Calculated properties

Calculations on an extra Be atom in amorphous MoN (relaxed from the largest voids, mean over sites) with r2SCAN (remark: a learned potential made the glass) yield a Be magnetic moment at the saddle point of the easiest hop of 0 μB and a minimum Be–neighbour separation at the saddle point of the most facile hop of 1.57 angstrom. With r2SCAN, we obtain for a single interstitial Be atom in a-ZrB<sub>2</sub> (initially placed in the largest voids and relaxed, averaged over sites) (remark: a learned potential made the glass) a local magnetic moment of Be in the relaxed position of 0 μB and a shortest Be–X distance (X = any atom), relaxed geometry of 1.92 angstrom.